Computed values

Crystal & Symmetry & System & Theory & Result \\
\hline
SiH4 & No. 217 & -1.6% biaxial strain in the (111) plane & revPBE0 & calculated band gap 9.07 eV \\
NaC9H7O7 & No. 2 & -1% uniaxial strain along [001] & r²SCAN & lowest optical phonon at the zone centre (negative if imaginary) 55.78 cm⁻¹; mean electronic relative permittivity 2.615; long-wavelength refractive index (mean over directions) 1.617 \\